DFT results

| formula | system | functional | remark | result |
|---|---|---|---|---|
| slab model of the orthorhombic Pca21 ZrO2 (011) surface (free-standing, 12 cation layers) | bulk P ∥ c, clean slab | r2SCAN+rVV10 | not checked against measurements; includes the effect of the field from its faces' net charge; it may have no barrier to the lower form; only metastable | excess energy per surface area (mean of both faces, relative to the crystal) 2.153 J/m²; energy relative to the bulk monoclinic (P21/c) phase 458.4 meV per cation; energy above the lowest structure found for this film 96 meV per cation |
| slab model of the orthorhombic Pca21 Hf0.5Zr0.5O2 (111) surface (free-standing, 5 cation layers) | spontaneous polarization along c, Hf and Zr on alternating atomic planes, 2 F⁻ per 45 Å² added at the positive surface with an equal number of O exchanged for F at the negative one | PBEsol on r2SCAN+rVV10 geometries | not checked against measurements; includes the effect of the field from its faces' net charge | excess energy per surface area (mean of both faces, relative to the crystal and free HF and H2O at 0 K) 0.398 J/m²; energy relative to the bulk monoclinic (P21/c) phase and free HF and H2O at 0 K 167.9 meV per cation; energy change from the bare film (per pair of charges put on the faces, taking up HF and giving off H2O, negative if favorable) -2.698 eV |